Calculated properties

## NbO2 (space group No. 12), +1.5% biaxial strain in the (001) plane
WC results
remark: doubtful: the average over energy may be far from the value at the Fermi level itself, and can even change the other way
density of states within about 0.4 eV of the Fermi level: 0.333 states/eV per atom

## TiIr3O8 (space group C2/m)
DFT-PBEsol results
density of states within about 0.4 eV of the Fermi level: 0.411 states/eV per atom

## Cu2AsBr (space group No. 156)
optB88-vdW results
density of states within about 0.4 eV of the Fermi level: 0.424 states/eV per atom

## RuTiSi (space group No. 62), +1.5% shear strain between [001] and [010]
DFT-PBE results
density of states within about 0.4 eV of the Fermi level: 0.608 states/eV per atom
energy relative to the unstrained cell: 1.054 meV/atom
shear stress: 1.529 GPa